DFT results

When cadmium(II) selenide (P6_3/m) is calculated with r2SCAN+rVV10, the vibrational free energy at 50 K is 20 meV per atom, the vibrational free energy at 100 K is 12 meV per atom, the vibrational free energy at 200 K is -18 meV per atom, the vibrational free energy at 298 K is -60 meV per atom, the vibrational free energy at 600 K is -231 meV per atom and the vibrational free energy at 1000 K is -518 meV per atom.